{"compound": "Co₃PtCu₃", "space_group": "R3m", "method": "DFT-PBEsol", "magnetic moment [μB per atom]": 0.72}
{"compound": "full-Heusler ZrCo2Ga", "space_group": "Fm-3m", "method": "SOGGA", "magnetic moment [μB per atom]": 0.25}
{"compound": "VPd3", "space_group": "Pm-3m", "method": "TPSS", "magnetic moment [μB per atom]": 0.32}
{"compound": "Ba2VO3H", "space_group": "Immm", "method": "DFT-PBEsol", "remark": "doubtful: it relaxed to a cell whose proportions differ from the given one's by over 8%", "magnetic moment [μB per atom]": 0.00}
{"compound": "V₂Ti₂S₅Se₃", "space_group": "Pm", "method": "rev-vdW-DF2", "magnetic moment [μB per atom]": 0.10}
{"compound": "HfTa2Fe3", "space_group": "P4/mmm", "method": "DFT (LDA)", "magnetic moment [μB per atom]": 0.28}
{"compound": "L21 TiFe₂Ga", "method": "r2SCAN+SOC", "remark": "doubtful", "magnetic moment [μB per atom]": 0.91}
{"compound": "Mn₂ReAl₅", "space_group": "Amm2", "method": "DFT-r2SCAN", "magnetic moment [μB per atom]": 0.72}
{"compound": "DyCoAl₂", "space_group": "Cmcm", "method": "DFT-PBEsol", "magnetic moment [μB per atom]": 1.23}
{"compound": "CaMn₂O₅", "space_group": "Pmmn", "system": "+3% axial strain in the [001] direction", "method": "M06-SX", "magnetic moment [μB per atom]": 0.00}
{"compound": "V₂FeIr₃", "space_group": "Cmmm", "method": "DFT-PBEsol", "magnetic moment [μB per atom]": 0.05}
{"compound": "EuNi", "space_group": "Cmcm", "system": "cell parameters taken from EuPd", "method": "PBEsol+SOC", "magnetic moment [μB per atom]": 3.44}
{"compound": "nickel chloride", "system": "two-dimensional crystal", "method": "DFT-PBEsol", "magnetic moment [μB per atom]": 0.67}
{"compound": "CoFe₇B₄", "space_group": "Amm2", "system": "external pressure of 12 GPa", "method": "DFT-r2SCAN", "magnetic moment [μB per atom]": 1.37}
{"compound": "GdCoGe₃", "space_group": "I4mm", "method": "DFT-r2SCAN", "magnetic moment [μB per atom]": 1.39}
{"compound": "Gd₃ZrO", "space_group": "P-4m2", "method": "DFT-r2SCAN", "magnetic moment [μB per atom]": 0.00}